DFT results

We ran transition-state theory on r²SCAN+rVV10 (no better than guessing on published processes) on the initial uptake of (cyclopentadienyl)tris(dimethylamido)hafnium after the inhibitor pyridine (100 Pa; a layer with a one-molecule gap in each cell wherever it stays) on clean Cu(111) vs. amorphous HfO₂ with 6.7 OH/nm² (precursor at 10 Pa) (remark: this method missed its lab check on sticking probabilities; first steps on ideal surfaces, not a film's selectivity; one patch of a glass that a learned potential made; this approach missed its lab check on selectivity; uptake on Cu(111) is rough) and found that its log10 of the uptake rate on Cu(111) over that on HfO2 (150 °C) is -13.5, its log10 of the uptake rate on Cu(111) over that on HfO2 (250 °C) is -12.1 and its log10 of the uptake rate on Cu(111) over that on HfO2 (350 °C) is -0.8.

We ran rev-vdW-DF2 on I atom transfer from adsorbed SiFI₃ to the Si-terminated (112) surface of tetragonal MoSi₂, leaving SiFI₂* (remark: not checked against measurements; an adsorbate has partly split) and found that its reaction energy (each species adsorbed separately) is -0.50 eV.

When the fluorine interstitial next to substitutional tin on the gallium site in InGaZnO₄ [P2/m] (Ga and Zn ordered in rows, charge +1, spin 1/2, about Cs symmetry) is calculated with r²SCAN on HSE06 geometries, the net spin on all the F atoms is 0.02 electrons, the net spin on all the Ga atoms is -0.02 electrons, the net spin on all the In atoms is 0.00 electrons, the net spin on all the O atoms is 0.97 electrons, the net spin on all the Sn atoms is 0.00 electrons and the net spin on all the Zn atoms is 0.02 electrons.

When the cleavage of the Si–N bond of the silicon nitride cluster model Si(NHSiH₃)₂(NH₂)-NHSiH₃ by HF in aqueous solution (3 further explicit waters, etchant at 1 mol/L, associative path) is calculated with ωB97M-V/C-PCM//B3LYP-D4 (remark: this method missed its lab check; probably overstates the barrier, as another protonated group would leave first; ωB97M-V's Si-N barriers are far below those from measured etch rates), the Gibbs energy barrier at 25 °C (largest rise from the reactants or any minimum reached first) is 68.8 kJ/mol and the log10 of the Eyring rate per bond in s⁻¹ (25 °C, 1 mol/L of etchant) is 0.7.

We ran PBE0-D3(BJ)/SMD//B3LYP-D4 on Si–Si bond cleavage in the silicon cluster model Si(SiH₃)(OH)₂-SiH₃ by OH⁻ in the presence of N(CH₃)₄⁺ in aqueous solution (3 further explicit waters, etchant at 1 mol/L, its parts already together, associative path) (remark: this method missed its lab check; the change with temperature is unreliable) and found that its log10 of the Eyring rate per bond in s⁻¹ (80 °C, 1 mol/L of preassociated etchant) is 3.7.

When a C atom (in C2HF3O2; bonded to 3 F and C) of reacted CF3COOH (inserted into a surface Si-Si bond) on Si(100)-(2×1), with one OH and one H on each dimer, and every OH on the same side of the row (coverage 0.85 per nm²) is calculated with HSE06 ΔSCF on r²SCAN+rVV10 geometries (remark: not checked against measurements; other products may be lower; less sure, as electrons probably drifted into a level that the hole pulls down), the core-level C 1s binding-energy shift (relative to C bonded to 3 F and C in gaseous CF3COOH) is -2.51 eV.

We ran CCSD(T)//ωB97X-D3(BJ) on the gas-phase dissociative ionization e⁻ + SiH3(OEt) → SiH3⁺ + OEt + 2 e⁻ (remark: not checked against measurements; a structure keeps a stray imaginary mode) and found that its thermochemical threshold energy at 0 K is 12.83 eV.

We ran r²SCAN on a Zn atom (bonded to 4 O; 2.95 Å from the defect) at interstitial H (charge -1; as H on metal; nearest metals Zn at 1.8 Å, In at 1.9 Å, Zn at 3.0 Å, Zn at 3.1 Å and In at 3.2 Å) in In-Ga-Zn oxide (amorphous, 4:2:3 metal atomic ratio) (remark: such values missed their lab check; a learned potential made the glass; usually not the lowest form at this charge) and found that its quadrupole coupling C_Q of ⁶⁷Zn is -20.4 MHz and its field-gradient asymmetry η is 0.18.

We ran r²SCAN+rVV10//rev-vdW-DF2 on the reaction Mo(N(CH3)2)2* + O* → Mo(CH3NCH2)(N(CH3)2)* + OH* on Mo(111) (remark: the same calculation in rev-vdW-DF2 missed its lab check) and found that its activation barrier from the separately adsorbed reactants is 0.93 eV.

We ran r²SCAN + Landauer transport on the hcp Ru(0001) / about 4 Å of melt-quenched TiO / hcp Ru(0001) junction (mean of 3 small samples, listed from the bottom up, close-packed rows parallel) (remark: this method missed its lab check on sharp joins of pure metals; a learned potential made the glass) and found that its specific resistance is 5.11 fΩ m².

We ran optB88-vdW//rev-vdW-DF2 on Si(CH3)3(OC(CH3)(CHC(CH3)(O))) adsorbed on Co(0001) (remark: the same calculation in rev-vdW-DF2 missed its lab check on binding energies) and found that its harmonic free energy of adsorption at 10 Pa (200 °C) is -0.37 eV, its harmonic free energy of adsorption at 10 Pa (300 °C) is -0.03 eV and its harmonic free energy of adsorption at 10 Pa (400 °C) is 0.31 eV.

We ran GGA-PBEsol on polar orthorhombic (Pca21) HfO2 with Ca on 3.12% of the cation sites and compensating vacancies on 1.56% of the O sites (clamped to the polar phase's (001) plane at -3% biaxial strain, in its own lowest orientation, one quasi-random Hf31CaO63 cell) (remark: not checked against measurements) and found that its shortest edge of the pseudocubic cell is 4.870 Å, its middle edge of the pseudocubic cell is 5.075 Å and its longest edge of the pseudocubic cell is 5.292 Å.

We ran rev-vdW-DF2 on CO₂ adsorbed on the Ru (0001) facet and found that its zero-point energy change on adsorption is -0.02 eV, its net Bader charge on the adsorbate is -0.87 e, its work function change on adsorption (one adsorbate per 1.02 nm²) is 0.36 eV and its highest harmonic wavenumber of the adsorbate is 1289 cm-1.

We ran harmonic transition-state theory on optB88-vdW//rev-vdW-DF2 on dissociation of adsorbed SiCl₃F into SiCl₃* and F* on Si-terminated Mo₅Si₃(110) (remark: the same calculation in rev-vdW-DF2 missed its lab check on barriers) and found that its log10 of the forward rate constant in s⁻¹ (200 °C) is 2.9, its log10 of the forward rate constant in s⁻¹ (300 °C) is 4.5, its log10 of the forward rate constant in s⁻¹ (400 °C) is 5.6, its log10 of the backward rate constant in s⁻¹ (300 °C, per site at unit coverages) is -0.5 and its log10 of the reaction probability per collision from the gas (300 °C) is -7.7.

When Pt adatom on free-standing O-doped 1H-MoSe₂ monolayer (one upper-face Se replaced by O) is calculated with rev-vdW-DF2 on r²SCAN+rVV10 geometries (remark: not checked against measurements), the barrier to pass through the sheet from where it lands (from above) is 2.07 eV and the barrier to pass through the sheet from where it lands (from below) is 2.34 eV.

When adsorbed NF₃ on fluorinated monoclinic-phase HfO₂(001) with a bridging F density of 7.6 nm⁻² (coverage 0.95 per nm², intact) is calculated with r²SCAN+rVV10 (remark: one of several forms of this termination; the surface is metastable, as it has a lower form; at best metastable, as a reacted form is lower in r2SCAN+rVV10), the shortest bond from adsorbate N to surface Hf is 2.63 Å and the largest change in F-N bond length on adsorption is -0.022 Å.